Formula	Case	Method	Remark	Result
SiI3CH3(ads) → CH3(ads) + SiI3(ads) on Si-terminated t-WSi2(112)	-	r2SCAN+rVV10//rev-vdW-DF2	not checked against measurements	reaction energy (each species adsorbed separately) -1.45 eV
reaction iPr-dad* → 2 CH3CH(CH3)NCH* on Si-terminated CoSi2(111)	iPr-dad: 1,4-diisopropyl-1,4-diazabutadiene	rev-vdW-DF2	not checked against measurements	reaction energy (each species adsorbed separately) -0.09 eV
CH3CCH(a) → CH3CC(a) + H(a) step on the C49-TiSi2(021) slab terminated by Si (bulk cell with a < c < b)	-	RPBE//rev-vdW-DF2	not checked against measurements	reaction energy (each species adsorbed separately) 0.19 eV
TiN(100) at zero adsorbate coverage	etch step Cl2(g) → 2 Cl (each on 1 Ti) (Cl2 breaking its Cl-Cl bond), 1.16 nm^2 surface supercell	rev-vdW-DF2//r2SCAN+rVV10	not checked against measurements	reaction energy (from the separated reactants to the product) -4.83 eV
bare Cu(111)	reaction MoO2Cl2 → MoO2Cl* + Cl* at a full inhibitor layer of acetic acid (bound by AcOH → C2H3O2* + ½ H2; 6.7 per nm²), less one molecule per cell,, 1.48 nm² cell	r2SCAN+rVV10	not checked against measurements; the inhibitors move aside, over an unknown barrier	reaction energy (from the separated reactants to the adsorbed products) -1.73 eV
SiF* dissociation to F* and Si* on the Mo(110) surface	-	r2SCAN+rVV10//rev-vdW-DF2	not checked against measurements	reaction energy (each species adsorbed separately) 0.17 eV
elementary step NH2* → NH* + H* on the Al-terminated (110) surface of γ-TiAl	-	optB88-vdW//rev-vdW-DF2	not checked against measurements	reaction energy (each species adsorbed separately) -0.65 eV
CHNH2* ⟶ CNH2* + H* dissociation on the mixed Ru/Si-terminated (110) facet of RuSi (CsCl type)	-	RPBE//rev-vdW-DF2	not checked against measurements	reaction energy (each species adsorbed separately) 0.41 eV
amorphous Al2O3 surface with an OH density of 7.2 nm⁻²	reaction PhCOOH → C7H5O2* + H* (by O-H scission; PhCOOH = benzoic acid), simulation cell cross-section 1.11 nm²	ωB97M-V//r2SCAN+rVV10	not checked against measurements; one patch of a glass that a learned potential made; other bonds change too; the slab has a lower form	reaction energy (from the separated reactants to the adsorbed products, with the surface annealed) -1.80 eV
the reaction Ir(C2H4)* → Ir* + C2H4* on Si-terminated IrSi(011) (axes b < a < c)	-	RPBE//rev-vdW-DF2	this method puts whole depositions too far uphill	reaction energy (each species adsorbed separately) 0.79 eV
amorphous HfO2 with 6.7 OH per nm²	reaction O-H* + Hf(NEtMe)4 → O-Hf(NEtMe)3* + HNEtMe (Hf(NEtMe)4 = tetrakis(ethylmethylamido)hafnium) at a full inhibitor layer of (dimethylamino)trimethylsilane (bound by SiMe3(NMe2) + H* → SiC3H9* + C2H7N; 2.5 per nm²), less one molecule per cell,, 1.19 nm² cell	ωB97M-V//r2SCAN+rVV10	not checked against measurements; one patch of a glass that a learned potential made	reaction energy (from the separated reactants to the adsorbed products) -2.02 eV; reaction energy (from the separated reactants to the separated products) -2.21 eV
dissociation of adsorbed N2H4 into adsorbed NH2NH and H on NH-precovered Rh(211) (9.4 NH per nm²)	cell cross-section 1.07 nm^2	rev-vdW-DF2	not checked against measurements	reaction energy (each species adsorbed separately) -0.18 eV
BOC(CH3)(CHC(CH3)(O))* → acac* + B* on the Ru(0001) surface	acac: acetylacetonate	r2SCAN+rVV10//rev-vdW-DF2	not checked against measurements	reaction energy (each species adsorbed separately) 0.33 eV
H-elimination step cyclo[CCCH2CH2CCCH2CH]* → cyclo[CCCH2CHCCCHCH2]* + H* on an Ir(211) slab	-	rev-vdW-DF2	not checked against measurements	reaction energy (each species adsorbed separately) -0.24 eV
reaction Al(N(CH3)2)(hfac)* → Al(N(CH3)2)* + hfac* on Al-terminated θ-CuAl2(001)	hfac: hexafluoroacetylacetonate	r2SCAN+rVV10//rev-vdW-DF2	this method puts whole depositions too far uphill; the surface itself rearranges	reaction energy (each species adsorbed separately) 0.50 eV
the reaction SiC* → C* + Si* on Ni-terminated δ-Ni2Si(100) (axes b < a < c)	-	r2SCAN+rVV10//rev-vdW-DF2	not checked against measurements; the surface itself rearranges	reaction energy (each species adsorbed separately) -0.05 eV